Simulation summary

Within HSE06, Al2RuPd (Fm-3m) (on the lattice of Hf2RuPd) is found to have a wavenumber of the lowest-lying optical phonon at the Brillouin zone centre (negative if imaginary) of 70.97 cm⁻¹.
Sc2AlN3 (I4/mmm) (+1.5% uniaxial strain along [001]) was studied in vdW-DF-C09, where its calculated band gap E_g equals 0.22 eV.
NiSrSi2 (R-3m, #166) was studied in MACE-MPA-0 (machine-learned potential) (remark: without LO-TO splitting), where its highest optical phonon frequency at Γ equals 320 cm⁻¹.
Within r²SCAN, α-IrV is found to have an electron-phonon mass enhancement parameter λ of 0.195 and a 300 K electron mean free path of 13.20 nm.
Within HSE06, Cu4ZrLi (F-43m, #216) is found to have a B_0 of 105 GPa.
Within PET-MAD-S 1.6 (machine-learned potential), Mo3Ti3Ge2Si (P-62m, #189) ([0001] axis strained uniaxially by +1%) is found to have an average volume per atom of 15.5 Å^3/atom.
InCu2Ag (Ama2, #40) was studied in HSE06, where its calculated band gap E_g equals 0.00 eV.
Co3Ge2 (R-3m, #166) was studied in PBEsol, where its wavenumber of the lowest-lying optical phonon at the Brillouin zone centre (negative if imaginary) equals 87.29 cm⁻¹.
LaAu2ZnGe2 (P-3m1) was studied in r²SCAN, where its E_f equals -0.48 eV/atom.
Within r²SCAN, NiZnSb2 (P-3m1, #164) is found to have a product of resistivity and electron mean free path in the ab plane of 14.71 10⁻¹⁶ Ω m² and an out-of-plane (c-axis) ρλ product of 17.03 10⁻¹⁶ Ω m².
Within HSE06, Rh4Pt3Ir (R-3m, #166) is found to have a DOS within ~0.4 eV of E_F of 1.107 states/eV per atom, a highest phonon frequency at q = 0 for the cell used in the calculation of 239.5 cm⁻¹ and an alloy formation enthalpy from the R-3m parent compounds IrRh and PtRh of 24.18 meV/atom.
Within HSE06, PdAlO2 (R-3m) is found to have an elastic constant C33 of 683.7 GPa, an elastic constant C44 of 60.33 GPa, a Poisson's ratio from the Hill-averaged bulk and shear moduli of 0.279, a longitudinal wave velocity of the polycrystalline aggregate of 7.284 km s⁻¹, a polycrystalline transverse sound velocity of 4.036 km s⁻¹ and an elastic Debye temperature θ_D of 614.9 K.
CaLaNi2As2 (P-3m1) was studied in HSE06, where its calculated band gap E_g equals 0.00 eV.
IrPS (P213, #198) ([001] axis strained uniaxially by +3.6%) was studied in HSE03 (remark: without LO-TO splitting), where its highest optical phonon frequency at Γ equals 479 cm⁻¹.
Within HSE06, AuNaCs2O (P4/mmm, #123) is found to have a calculated band gap E_g of 1.71 eV.
Within r²SCAN+D3(BJ), ZrP2O6F2 (P-3m1, #164) is found to have an E_f of -2.97 eV/atom.
Within LDA, In3Y2SbTe6 (Cm) (remark: doubtful: the gap is so narrow that the bands may be inverted) is found to have a conduction-band effective mass of 0.34 m_0.
Within HSE06, Sn2AuInAg2 (P-4m2, #115) is found to have a DOS within ~0.2 eV of E_F of 0.336 states/eV per atom.
Within OFR2, GaAgSTe (Cc, #9) is found to have an E_f of -0.41 eV/atom.
LiZnP (P63mc) was studied in r²SCAN, where its lattice thermal conductivity at room temperature, averaged over x, y and z equals 5.319 W m-1 K-1, its lattice thermal conductivity κ_⊥ (normal to c) at room temperature equals 5.274 W m-1 K-1, its lattice contribution to the c-axis thermal conductivity at room temperature equals 5.411 W m-1 K-1 and its orientation-averaged phonon thermal conductivity at room temperature for isotopically pure material equals 5.407 W m-1 K-1.
HgCaF4 (P4/mmm, #123) (superlattice with 1/1 periodicity) was studied in LDA, where its E_f equals -2.91 eV/atom.
BiYb2Te (R-3m, #166) was studied in SevenNet-l3i5 (machine-learned potential) (remark: without LO-TO splitting), where its highest optical phonon frequency at Γ equals 108 cm⁻¹.
Hf4ZnSnN2 (P-6m2) was studied in r²SCAN, where its E_f equals -1.07 eV/atom.
AlInZnS4 (I-4, #82) (+1.5% isotropic strain within the (100) plane) was studied in r²SCAN, where its calculated direct band gap equals 2.608 eV.
Within r²SCAN, Li2CdI4 (P-42m) (+2.4% biaxial strain in the (001) plane) is found to have an E(ε) − E(0) of 1.230 meV/atom and a direction-averaged in-plane stress σ_ip (positive for tension) of 0.207 GPa.
Within PET-OMAD-S (machine-learned potential), Be3Cd2S3Se2 (Imm2, #44) is found to have a polycrystalline shear modulus in the Voigt-Reuss-Hill approximation of 32.78 GPa, a VRH Young's modulus of 85.44 GPa, a Poisson's ratio from the Hill-averaged bulk and shear moduli of 0.303, a longitudinal wave velocity of the polycrystalline aggregate of 5.125 km s⁻¹, a polycrystalline transverse sound velocity of 2.724 km s⁻¹ and an elastic Debye temperature θ_D of 339.5 K.
Within MS2, Ti2AlC (R-3m) is found to have an average volume per atom of 13.9 Å^3/atom.
Within HSE06, Ga2NAs (P3m1, #156) is found to have an average volume per atom of 16.7 Å^3/atom.
Sr2AuO2Cl (R-3m) was studied in PET-OMAD-S (machine-learned potential), where its wavenumber of the lowest-lying optical phonon at the Brillouin zone centre (negative if imaginary) equals 52.22 cm⁻¹, its lattice thermal conductivity at room temperature, averaged over x, y and z equals 2.778 W m-1 K-1, its lattice thermal conductivity κ_⊥ (normal to c) at room temperature equals 3.122 W m-1 K-1, its lattice contribution to the c-axis thermal conductivity at room temperature equals 2.090 W m-1 K-1 and its orientation-averaged phonon thermal conductivity at room temperature for isotopically pure material equals 2.799 W m-1 K-1.
Within rev-vdW-DF2, 3R-TaSe2 (R3m) (+4.5% shear strain between [1-100] and [11-20]) is found to have a wavenumber of the lowest-lying optical phonon at the Brillouin zone centre (negative if imaginary) of 133.8 cm⁻¹.
Pb2In2KCs (P4mm, #99) was studied in SOGGA, where its wavenumber of the lowest-lying optical phonon at the Brillouin zone centre (negative if imaginary) equals 31.39 cm⁻¹.
Within HSE06, MgLaSn (P63/mmc) (remark: without LO-TO splitting) is found to have a highest optical phonon frequency at Γ of 266 cm⁻¹.